Calculated properties

Crystal	Space group	Case	Method	Result
Cr2HfO8 (100) surface	Cmcm	-	HSE06, as a correction to r²SCAN+rVV10	ionization energy I from DFT-HSE06 8.43 eV; depth of the HSE06 conduction band edge below the vacuum level at the most stable surface 6.28 eV
NaBiTiO4 (100) surface	Pbcm	-	HSE06, as a correction to r²SCAN+rVV10	ionization energy I from DFT-HSE06 5.45 eV; E_vac − E_C (HSE06) 1.90 eV
NaYS4 (001) surface	P4/nbm	against: TiO2	HSE06, with the vacuum from r²SCAN+rVV10	ionization energy I from DFT-HSE06 2.49 eV; E_vac − E_C (HSE06) 0.60 eV
LiMg2(OH)2F3 (0001) surface	P3m1	against: CdTe	HSE06, as a correction to r²SCAN+rVV10	ionization energy I from DFT-HSE06 5.83 eV; E_vac − E_C (HSE06) -0.08 eV
Li2HfCl6	P-31m	(0001) surface	HSE06, as a correction to r²SCAN+rVV10	ionization energy I from DFT-HSE06 9.09 eV
NaSr5Ca2MnMo7O32	P2	(010) surface	HSE06, as a correction to r²SCAN+rVV10	ionization energy I from DFT-HSE06 8.06 eV; depth of the HSE06 conduction band edge below the vacuum level at the most stable surface 5.77 eV
KMo2O4F5 (100) surface	Pmn2_1	-	HSE06, as a correction to r²SCAN+rVV10	ionization energy I from DFT-HSE06 10.13 eV; depth of the HSE06 conduction band edge below the vacuum level at the most stable surface 5.65 eV
Ag2Nb2WO8F2 (100) surface	Pc	-	HSE06, with the vacuum from r²SCAN	ionization energy I from DFT-HSE06 9.31 eV; E_vac − E_C (HSE06) 6.55 eV